| crystal | case | method | remark | d_min(Cu–Cu) [angstrom] | upper end of the Cu–Cu bond-length range [angstrom] | surface–adsorbate Cu–Cl bond length [angstrom] |
|---|---|---|---|---|---|---|
| pristine copper (111) substrate | surface Cu atom (bonded to 9 Cu, and to Cl of the adsorbate; level with the adsorbate-free surface's top heavy atom; one of 9 alike) beside the adsorbed product of the step MoCl3* → MoCl2* + Cl* (earlier: MoCl5 dissociates at its bond to Cl, then the fragment gives Cl to the face), adsorbed at a surface density of 1.14 × 10¹⁴ per cm² | r2SCAN+rVV10 | the product may have lower forms | 2.48 | 2.58 | 2.35 |